Simulation summary

When substitutional lanthanum at the Hf site in the 180° polarization domain wall lying on (010) in Pca2_1 HfO2 (tetragonal pattern kept, polar layers in register, -2% biaxial strain transverse to the polar axis, charge -1, defect at (0, 0, 0) (non-polar parent cell), 1 defect per 52 Å² of wall, path with O staying inside its cation tetrahedron) is calculated with HSE06 on r2SCAN+rVV10 geometries (remark: not checked against measurements; the wall slides freely from some places; uncorrected for its images' field, which can attract the wall), the overall energy barrier for the domain wall to pass the defect, easier direction is 0.483 eV and the maximum cumulative energy rise as the domain wall passes the defect, harder direction is 0.830 eV.